Calculated properties

| crystal | space group | theory | result |
|---|---|---|---|
| Br6K2SnTl | P21/c | r²SCAN+rVV10 | average K Bader charge 0.86 e; average Tl Bader charge 0.68 e; average Sn Bader charge 1.43 e; average Br Bader charge -0.64 e |
| ZnWO4 | P21/c | DFT-r2SCAN | average Zn Bader charge 1.44 e; average W Bader charge 3.17 e; average O Bader charge -1.15 e |
| MoRhSi | Pnma | DFT-r2SCAN | average Mo Bader charge 0.73 e; average Rh Bader charge -1.08 e; average Si Bader charge 0.35 e |
| Mn2ZrF8·6H2O | C2/c | r²SCAN+U+rVV10 | average Mn Bader charge 1.64 e; average Zr Bader charge 2.89 e; average O Bader charge -1.28 e; average H Bader charge 0.65 e; average F Bader charge -0.79 e |
| α″-Cd3As2 | P42/nmc | r²SCAN+rVV10 | average Cd Bader charge 0.56 e; average As Bader charge -0.85 e |
| FeGa2La | Cmcm | DFT-r2SCAN | average La Bader charge 1.38 e; average Fe Bader charge -0.26 e; average Ga Bader charge -0.56 e |
| Au2GaInO6 | C2/c | DFT-r2SCAN | average Au Bader charge 1.22 e; average In Bader charge 1.98 e; average Ga Bader charge 2.00 e; average O Bader charge -1.07 e |
| MoSe2Te2W | P3m1 | r²SCAN+rVV10 | average W Bader charge 0.95 e; average Mo Bader charge 0.87 e; average Te Bader charge -0.32 e; average Se Bader charge -0.58 e |
| InRh3Y2 | P-3m1 | DFT-r2SCAN | average Y Bader charge 1.63 e; average Rh Bader charge -1.19 e; average In Bader charge 0.32 e |
| AlHfPtRu | I-4m2 | DFT-r2SCAN | average Hf Bader charge 1.75 e; average Ru Bader charge -1.38 e; average Pt Bader charge -2.09 e; average Al Bader charge 1.71 e |
| AlCu2Sr2 | C2/c | DFT-r2SCAN | average Sr Bader charge 1.27 e; average Cu Bader charge -1.35 e; average Al Bader charge 0.16 e |
| Br4INaSn2 | C2/m | r²SCAN+rVV10 | average Na Bader charge 0.87 e; average Sn Bader charge 1.16 e; average I Bader charge -0.54 e; average Br Bader charge -0.66 e |
| Ag2Se6TiV2 | C2/m | DFT-r2SCAN | average Ag Bader charge 0.46 e; average Ti Bader charge 1.71 e; average V Bader charge 1.36 e; average Se Bader charge -0.89 e |
| CaSO4 | P6222 | DFT-r2SCAN | average Ca Bader charge 1.70 e; average S Bader charge 4.10 e; average O Bader charge -1.45 e |
| Fe2IrRh | P4/mmm | DFT-r2SCAN | average Fe Bader charge 0.78 e; average Rh Bader charge -0.59 e; average Ir Bader charge -0.97 e |
| K3Tl3MnBr8 | R-3m | r²SCAN+U+rVV10 | average K Bader charge 0.84 e; average Tl Bader charge 0.68 e; average Mn Bader charge 1.37 e; average Br Bader charge -0.74 e |